compound, symmetry, case, functional, remark, result
ZnO (space group P63mc) with 1.39% Hf occupancy of the Zn sites (5.9×10²⁰ Hf atoms per cm³), -, "periodic array of neutral dopants, at the undoped r2SCAN lattice, no spin-orbit coupling", LAK on r²SCAN geometries, not checked against measurements, "dopant-induced VB edge shift (host-core reference) -0.010 eV; Bloch character retained by the valence band edge 92 %; fraction of the valence band edge state on hafnium 0.0 %; shift of the conduction band minimum on doping, referenced to the host atomic cores -0.030 eV; fraction of spectral weight preserved at the conduction band edge 99 %; fraction of the conduction band edge state on hafnium 0.9 %"
O in place of one Si atom 1.5 Å below the Si-terminated IrSi(011) surface, -, "axes b < a < c, O relaxes off the site", RPBE on rescaled rev-vdW-DF2 geometries, "the same calculation in rev-vdW-DF2 missed its lab check on pure metals; metastable, as the impurity lies lower away from the site", "E_sub (O from H2O(g) − H2(g), Si to Si(s)) 3.70 eV; segregation energy relative to the equivalent site 4.5 Å below the surface (negative if this site is favored) -1.45 eV"
fluorinated (111) facet of bixbyite Y2O3 carrying 3.1 F per square nanometre, -, "reaction Y* + F* + SiCl4(g) → YCl* + SiFCl3(g) at a top Y atom (originally bonded to 3 O and 3 F), 1.94 nm² cell", HSE06-D3(BJ)//r²SCAN+rVV10, not checked against measurements, reaction energy ΔE for taking up the ligand -0.61 eV
gaseous MoS2, -, name: molybdenum disulfide, ωB97M-V//ωB97X-D3(BJ), not checked against measurements; spin-contaminated, vertical IP 8.24 eV
"2H-MoS2:P (P63/mmc, [P] = 3.7×10²⁰ cm⁻³, 1% of S sites)", -, "bulk layered crystal, periodic array of neutral dopants, at the undoped r2SCAN+rVV10 lattice, no spin-orbit coupling", r²SCAN on r²SCAN+rVV10 geometries, the same calculation in HSE06 missed its lab check, hole Drude effective mass 0.825 m0; intraband plasma frequency 0.785 eV
"antipolar orthorhombic ZrO2 (Pbca) with 6.25 cat.% Al, 6.25 cat.% Ga and charge-compensating oxygen vacancies (3.12% of O sites)", -, "stress-free, one quasi-random Zr28Al2Ga2O62 cell", r²SCAN+rVV10, -, Al effective coordination number 5.3; mean interatomic distance from Al to its bonded neighbors 1.931 Å; Zr effective coordination number 6.6; mean interatomic distance from Zr to its bonded neighbors 2.140 Å; Ga effective coordination number 4.8; mean interatomic distance from Ga to its bonded neighbors 1.952 Å
Pca2₁ HfO2, -, "(011) film at 0% biaxial strain, single domain, axis 1 the long one and 3 along the polarization as counted from fluorite", DFT (PBEsol), not checked against measurements, elastic stiffness C11 396 GPa; elastic stiffness C22 400 GPa; elastic stiffness C33 390 GPa; elastic stiffness C23 132 GPa; elastic stiffness C13 120 GPa; elastic stiffness C12 155 GPa
amorphous TiO2 with 4.1 OH per nm², -, "reaction Ru(tmm)(CO)3 → Ru(tmm)(CO)2* + CO (Ru(tmm)(CO)3 = tricarbonyl(trimethylenemethane)ruthenium) at a full inhibitor layer of ethanol (bound by EtOH + OH* → C2H5O* + H2O; 4.1 per nm²), 1.46 nm² cell, gas at 10 Pa", transition-state theory on r²SCAN+rVV10, not checked against measurements; one patch of a glass that a learned potential made; with estimated vibrations, "log10 of the net rate per site in s⁻¹ at 150 °C, for this reaction in the absence of competing ones -17.5; log10 of the net rate per site in s⁻¹ at 250 °C, for this reaction in the absence of competing ones -14.3; log10 of the net rate per site in s⁻¹ at 350 °C, for this reaction in the absence of competing ones -12.1"
SiO2 on (001)-oriented Si0.75Ge0.25 strained to match the silicon lattice, -, Si atom (bonded to 1 O at 1.66 Å and 3 Si at 2.36 to 2.42 Å; 4.9 Å from the defect's centre; 0.7 Å into the Si0.75Ge0.25 from the interface) at interstitial H (charge +1; 1.0 Å into the amorphous SiO2 from the interface) in a stack, r²SCAN ΔSCF on HSE06 geometries, atoms' shifts narrowly missed their lab check; one small model of the interface; the alloy is an ordered stand-in; the frozen core made Si's shifts 12% too large in test molecules, Si 2p chemical shift relative to the same atom in the absence of the defect 0.31 eV
monoclinic ZrO2, P21/c, "Al migration by the interstitial mechanism, path: the lowest for long-range travel within one plane, charge +3", DFT (r2SCAN), not checked against measurements, "migration energy barrier 2.26 eV; volume of migration, defined as +∂E_m/∂p -2.6 Å3; strain derivative of the migration barrier for biaxial strain in the (001) plane (tensile positive) -97 meV/%; strain coefficient of the migration energy under uniaxial tension along [100] 91 meV/%"
"GaN(0001) with 75% of the surface Ga atoms terminated by OH and 25% by H2O, after adsorption of 3.8 HF/nm²", -, 1.05 nm² cell, RPBE//r²SCAN+rVV10, "a rebuilt layer, which a real surface needn't reach; the polar slab has an unscreened field; the starting surface has a lower form", "shift of the vacuum level from the unmodified surface, relative to the potential deep in the slab 0.67 eV"
the reaction Al(CH3)Cl* → AlCl* + CH3* on Mo(110), -, -, rev-vdW-DF2, this method puts whole depositions too far uphill; a pose with a barely broken bond is lower, reaction energy for separately adsorbed reactants and products -0.71 eV
YHg3, "P63/mmc, No. 194", r2SCAN structure, hybrid DFT (HSE06), -, average Fermi velocity 8.56 ×10⁵ m/s
"SiMe3(NMe2) adsorbed on Si(100)-(2×1), with one Cl on each dimer atom", -, "coverage 0.85 per nm², intact", CCSD(T)-corrected RPA+rSE//r²SCAN+rVV10, not checked against measurements, adsorption energy (negative if bound) -0.49 eV
wurtzite-structure GaN with 8.33% of its cation sites occupied by Lu, -, "(0001) film at -3% biaxial strain, one quasi-random Ga44Lu4N48 cell, uniform polarization reversal through the layered hexagonal structure", HSE06 on r²SCAN+rVV10 geometries, -, calculated band gap (at the transition state) 2.63 eV
"hcp-Os symmetric tilt GB, GB plane (10-12), tilt axis [1-210]", -, -, RPBE, the same calculation in r2SCAN missed its lab check, γ_GB 1.193 J/m²